Calculated properties

LDA+U gives cubic ErPdBi (F-43m, No. 216) (remark: doubtful) a DOS within ~0.4 eV of EF of 1.438 states/eV per atom and a spin polarization around the Fermi energy of -94.20 %.